We ran GGA-PBEsol on LuZnPO in R-3m (uniaxial strain ε = -1.2% along [0001]) and found that its volume is 15.4 Å³ per atom.